spinel CdIn2O4 in Fd-3m, neutral Na interstitial, 28-atom cell, from the pure elements by hybrid DFT (HSE06) (remark: doubtful: it includes the strain energy of another functional's geometry) -> defect formation energy 1.0 eV
VS in P-6m2, hexagonal, neutral vanadium vacancy (Vac_V), in the sulfur-rich limit, using a cell of 36 atoms by PET-OMat-S (machine-learned potential) -> defect formation energy -0.9 eV
CsRbHgSn in Amm2, orthorhombic, neutral Hg interstitial (Hg_i), 32-atom simulation cell, with respect to the elemental phases by hybrid DFT (HSE06) (remark: doubtful: it includes the strain energy of another functional's geometry) -> defect formation energy 0.5 eV
ZrRuI6 in P31m, trigonal, neutral Zr-on-I antisite (Zr_I) (site 2 of 2), 24-atom simulation cell, with respect to the elemental phases by rVV10 -> defect formation energy 2.8 eV